* Ti(0001) with 0.8 Cl per nm² on its terrace, etch step *TiCl + *Cl → TiCl2(g) (the Ti is an adatom, and takes Cl from the terrace), 1.19 nm² cell: r2SCAN+rVV10 (remark: r2SCAN+rVV10's magnetism here may be an artefact; the saddle may be that of another motion) Ti-Cl distance at the transition state (a bond that the reaction forms) 3.90 Å, Ti-Cl distance at the transition state (a bond that the reaction breaks, shortest of 3) 2.45 Å, Ti-Cl distance at the transition state (a bond that the reaction breaks, longest of 3) 3.15 Å, lower bound on the transition state's imaginary frequency 70 cm-1
* β-Si3N4(0001) with 6.0 NH2 and 6.0 NH per nm², etch step (*N)2(*NH)Ti(NH2) + HCl(g) → (*N)2(*NH)TiCl + NH3(g) (HCl replacing NH2; Ti in place of the reacting Si atom), 1.50 nm² cell: r2SCAN+rVV10 (remark: the saddle covers only a later part of the step) Ti-Cl distance at the transition state (a bond that the reaction forms) 2.47 Å, N-H distance at the transition state (a bond that the reaction forms) 1.02 Å, Cl-H distance at the transition state (a bond that the reaction breaks) 2.84 Å, Ti-N distance at the transition state (a bond that the reaction breaks) 2.78 Å